Simulation summary

| Formula | Symmetry | Theory | Remark | Computed whole band gap of the insulating spin [eV] |
|---|---|---|---|---|
| BaTbMn2O6 | Cmmm | r²SCAN+U | 4f levels left out | 3.24 |
| Nb1 O6 Sr3 | P2₁/c | r2SCAN | - | 4.47 |
| Cr3 Cu2 Mn1 O8 | R-3m | r²SCAN+U | - | 2.56 |
| Fr3KHg2F9 | P-3m1 | r2SCAN | - | 3.11 |
| Ag6 F12 Pb1 | R-3 | r2SCAN | - | 0.91 |
| La4Ni3O10 | Cmce | r²SCAN+U | - | 2.67 |
| La4 O7 Rh1 | C2/m | r2SCAN | - | 1.42 |
| Ba4 O12 Sn3 Y1 | Im-3m | r2SCAN | - | 3.73 |
| Ag2 Cl6 K1 Mn1 | P1 | r²SCAN+U+rVV10 | - | 3.40 |
| Cl1 I1 Pu1 | P3m1 | r²SCAN+rVV10 | - | 3.76 |
| Cr2 Cs1 O8 Sn1 | C2/m | r²SCAN+U | - | 3.29 |
| Ba3AmRu2O9 | P63/mmc | r2SCAN | - | 2.84 |
| Ba2 Li2 O6 Ru1 | C2/m | r2SCAN | - | 1.33 |
| Cu3 Nb1 O16 P4 | Pm | r2SCAN | - | 1.11 |
| Cu2 F9 In1 K3 | C2/m | r²SCAN+U | - | 2.61 |
| Cr1 Li1 Se4 U1 | Imma | r2SCAN | - | 2.26 |
| O56 P16 Ta7 | P-1 | r2SCAN | - | 3.39 |
| Am5 N6 Y1 | C2/m | r2SCAN | - | 1.47 |
| F12 Hg3 K5 | P-62m | r2SCAN | - | 3.35 |
| Cd1 Cl9 Cr2 K3 | P-3m1 | r²SCAN+U+rVV10 | - | 4.82 |
| As1 Ba5 Sn2 | I4/mcm | r2SCAN | - | 0.28 |
| Br8 Cd1 Fe2 K1 | C2/m | r²SCAN+U+rVV10 | - | 3.57 |
| Ca1 La7 Mn8 O24 | Pm | r²SCAN+U | - | 4.05 |
| Ba1 La1 Mn1 O4 | I4mm | r²SCAN+U | - | 3.55 |